Calculated properties

We ran r²SCAN+rVV10 with HSE06 band edges on a Cu antisite on the Bi site in CuBiO2 (P21/m) (in the growth that favours it most) (remark: further charges may be stable) and found that its formation energy with Fermi level in mid gap is 1.06 eV.
When the In3Pt2PdSc3 (10-10) surface (P-62m) (top layer In, then Pt and, on the other side, top layer ScPdIn, then In) is calculated with r2SCAN, the mean surface energy is 1.46 J/m² and the mean tensile surface stress averaged over directions is 1.3 N/m.
When the (10-11) surface of Ba4HfRu3O12 (R-3m) (ending in half a plane of Hf over Ba, from the bulk band edges) is calculated with r2SCAN, the ionization energy is 3.64 eV.
When substitutional S on the Se site in 4H-GaSe (site 2a at 0 0 0.21, in the growth that favours it most) is calculated with r²SCAN+rVV10 with HSE06 band edges, the formation energy with Fermi level at valence band top (charge 0) is 0.07 eV.